Computed values

r²SCAN predicts that PuNaF4 (P4/mmm) has a magnetization M of 0.00 μ_B/atom.